Simulation summary

According to PBE+D3(BJ), neutral interstitial F in 2H ε-GaSe (32-atom cell) (remark: doubtful) has a total magnetization of the cell of 0.205 Bohr magnetons and a largest local magnetic moment (spin contribution) of 0.016 Bohr magnetons.
According to LDA, a neutral missing Si atom in β-Si3N4 (28-atom cell) (remark: doubtful: the moment doesn't fit the electron count, so bands are partly filled on this k-mesh) has a total magnetization of the cell of 3.626 Bohr magnetons and a largest local magnetic moment (spin contribution) of 0.862 Bohr magnetons.
At the r²SCAN level, a neutral missing Cd atom in wurtzite CdS (No. 186) (36-atom cell) (remark: doubtful: the moment doesn't fit the electron count, so bands are partly filled on this k-mesh) shows a total magnetization of the cell of 1.25 Bohr magnetons and a largest local magnetic moment (spin contribution) of 0.158 Bohr magnetons.
According to PBEsol, a Sb-for-Si substitution in 3C-SiC (1 in 16) (remark: doubtful: the moment doesn't fit the electron count, so bands are partly filled on this k-mesh) has a total magnetization of the cell of 0.759 Bohr magnetons and a largest local magnetic moment (spin contribution) of 0.019 Bohr magnetons.
At the PBEsol level, a neutral missing K atom in cubic perovskite KMgF3 (40-atom cell) (remark: doubtful) shows a total magnetization of the cell of 0.204 Bohr magnetons and a largest local magnetic moment (spin contribution) of 0.008 Bohr magnetons.
According to rSCAN, a neutral Cl-on-Sn antisite in vacancy-ordered double perovskite Rb2SnCl6 (Fm-3m) (36-atom cell) has a total magnetization of the cell of 1 Bohr magnetons and a largest local magnetic moment (spin contribution) of 0.312 Bohr magnetons.
According to LDA, a neutral N vacancy in GeSi2N4 (I-42d) (28-atom cell) (remark: doubtful: the moment doesn't fit the electron count, so bands are partly filled on this k-mesh) has a total magnetization of the cell of 0.546 Bohr magnetons and a largest local magnetic moment (spin contribution) of 0.173 Bohr magnetons.
According to PBEsol, a neutral missing Hf atom in a sheet of HfSSe (under +2.4% of biaxial strain in its plane, 36-atom cell) (remark: doubtful: the moment doesn't fit the electron count, so bands are partly filled on this k-mesh) has a total magnetization of the cell of 1.5 Bohr magnetons and a largest local magnetic moment (spin contribution) of 0.215 Bohr magnetons.
At the PBEsol level, a Ti-for-Ta substitution in Li2TaNbO6 (No. 146) (1 in 4) (remark: doubtful) shows a total magnetization of the cell of 0.999 Bohr magnetons and a largest local magnetic moment (spin contribution) of 0.138 Bohr magnetons.
According to r²SCAN, neutral interstitial H in half-Heusler TiCoSb (24-atom cell) (remark: doubtful: the moment doesn't fit the electron count, so bands are partly filled on this k-mesh) has a total magnetization of the cell of 0.774 Bohr magnetons and a largest local magnetic moment (spin contribution) of 0.135 Bohr magnetons.
At the rVV10 level, a neutral Ti self-interstitial in TiSnSe4 (No. 156) (24-atom cell) (remark: doubtful: the moment doesn't fit the electron count, so bands are partly filled on this k-mesh) shows a total magnetization of the cell of 1.333 Bohr magnetons and a largest local magnetic moment (spin contribution) of 0.314 Bohr magnetons.
According to PBEsol, an Al-for-Pb substitution in PbSi2N4 (No. 122) (1 in 4) (remark: doubtful) has a total magnetization of the cell of 0.912 Bohr magnetons.
According to revPBE, a neutral missing Zr atom (site 1 of 2) in ordered Hf0.25Zr0.75O2 (No. 115) (48-atom cell) has a total magnetization of the cell of 4.001 Bohr magnetons and a largest local magnetic moment (spin contribution) of 0.571 Bohr magnetons.
According to PBE, a Mn-for-Fe substitution in marcasite-type FeSe2 (No. 58) (1 in 8) (remark: doubtful) has a total magnetization of the cell of 1 Bohr magnetons and a largest local magnetic moment (spin contribution) of 1.470 Bohr magnetons.
According to PBEsol, a neutral missing Se atom (site 3 of 5) in Cd3Hg3Se5Te (No. 156) (36-atom cell) (remark: doubtful) has a total magnetization of the cell of 0.127 Bohr magnetons and a largest local magnetic moment (spin contribution) of 0.022 Bohr magnetons.
According to PBEsol, Se substituting for Br in a sheet of HfNBr (1 in 8) (remark: doubtful) has a total magnetization of the cell of 1 Bohr magnetons and a largest local magnetic moment (spin contribution) of 0.317 Bohr magnetons.